Computed values

## non-crystalline In–Ga–Zn oxide with [In]:[Ga]:[Zn] = 3:1:1, O atom (bonded to 2 In and 1 Ga; 1.75 Å from the defect) at interstitial H (charge +1; as a hydroxyl; nearest metals In at 2.6 Å, Ga at 2.7 Å, In at 2.7 Å, In at 2.9 Å and In at 3.0 Å)
DFT (r2SCAN) results
remark: such values missed their lab check; a learned potential made the glass
¹⁷O quadrupolar coupling constant C_Q: 2.28 MHz
asymmetry parameter η of the electric field gradient tensor: 0.46

## bare nickel (111) facet, etch step SF6(g) → 3 F (each on 1 Ni) + SF3 (near the surface, with no covalent bond to it), where the SF3 is held as a cation (SF6 breaking its S-F bond), 0.83 nm^2 surface supercell
r²SCAN+rVV10 results
remark: not checked against measurements
binding energy of the reactant on the surface before reaction (negative if bound): -0.28 eV
reaction energy relative to the separated reactants: -2.27 eV

## O₂Si≡Si• centre near the SiO2/Si(001) interface, model 2, 0.9 Å into the amorphous SiO2 from interface 1, total charge 0, reaction: Si-F + H2O → Si-OH + HF
DFT (r2SCAN) results
remark: one path at one site in one model; not checked against measurements
EIS − [E(neutral passivated site) + E(H2O, gas)]: -0.26 eV
E(TS) w.r.t. isolated passivated site (q = 0) + gas-phase H2O: 1.07 eV

## hydrogenated amorphous silicon carbide (a-SiC:H, 42 at.% H, Si40C44H60 cell), reaction Si-Si + H2S → Si-SH + H-Si of one molecule with one Si-Si bond, one scissile bond of 2.4 Å chosen for a low-energy transition state, 3 C and 1 Si around the attacked Si, 3 C and 1 Si around the leaving Si at 96°, 101° and 118° to the scissile bond
r²SCAN on r²SCAN+rVV10 geometries results
remark: barely checked against measurements; the glass is a bond-switching model; other bonds change too; probably about 0.2 eV too low, to judge by coupled cluster on molecules
transition-state energy relative to the gas-phase molecule and pristine glass: 1.25 eV
barrier to reaction from the molecule's energetically most favourable state beside the bond: 1.20 eV